Calculated properties

When rhombohedral Hf3Te4 [#166] is calculated with vdW-DF-cx, the mean density of states in a window of roughly ±0.2 eV centred on E_F is 0.883 states/eV per atom.
We ran PET-OMat-S (machine-learned potential) on cubic Co2NiAl [#225] (-0.8% uniaxial strain along [111]) and found that its strain energy is 0.837 meV atom⁻¹ and its axial stress under uniaxial loading (tensile positive) is -2.997 GPa.
We ran GAM on tetragonal CuPS3 [#136] (at 2 GPa) and found that its mean atomic volume is 21.0 Å^3/atom.
When orthorhombic Na3BrI2 [#44] is calculated with PET-OMat-S (machine-learned potential), the softest optical mode frequency at q = 0 (negative if unstable) is 25.76 cm⁻¹.